Computed values

With PBEsol, we obtain for MgPtIn [F-43m] a bulk modulus B of 92 GPa.
With PET-OMAD-S (machine-learned potential), we obtain for Ga₃AlIn₂P₆ [P1] a bulk modulus B of 74 GPa.
With vdW-DF3-opt1, we obtain for Mg₂CaPAs [P3m1] a bulk modulus B of 57 GPa.
With PBEsol, we obtain for NiAuCo [I4mm] a bulk modulus B of 201 GPa.
With PBEsol, we obtain for TaHf₃N [Pm-3m] a bulk modulus B of 181 GPa.
With PET-MAD-S 1.6 (machine-learned potential), we obtain for PdNb₆W [I4/mmm] a bulk modulus B of 151 GPa.
With MACE-MPA-0 (machine-learned potential), we obtain for MoNbZrN₃ [P6₃22] a bulk modulus B of 327 GPa.
With PBEsol, we obtain for ZnMgP [C2/m] a bulk modulus B of 65 GPa.
Calculations on Ta₃NbAsBi₃ [Cm] with PET-OMAD-S (machine-learned potential) yield a bulk modulus B of 128 GPa.
With SevenNet-l3i5 (machine-learned potential), we obtain for RuWTiC [P-6m2] a bulk modulus B of 270 GPa.
Calculations on PdHfSi [Pnma] with PET-OMAD-S (machine-learned potential) yield a bulk modulus B of 165 GPa.
Calculations on Al₆As₅N [P31m] with PBEsol yield a bulk modulus B of 84 GPa.
With PBEsol, we obtain for Cd₅ZnMgO₇ [Cm] a bulk modulus B of 111 GPa.
With HSE06, we obtain for BeCdGe2P4 [I-4] a bulk modulus B of 83 GPa.
With HSE06, we obtain for Cu₄ScLi [F-43m] a bulk modulus B of 88 GPa.
Calculations on Sr₄PBiO [I4mm] with PBEsol yield a bulk modulus B of 44 GPa.